Calculated properties

Formula & Symmetry & Functional & Remark & Excess enthalpy over a mechanical mixture of C2/m Sn4HgSe5 and C2/m Pb4HgSe5 [meV atom⁻¹] \\
\hline
SnPb3HgSe5 & Cm, No. 8 & MACE-MPA-0 (machine-learned potential) & doubtful: the cell and its end members may not have kept one structure & -1.370 \\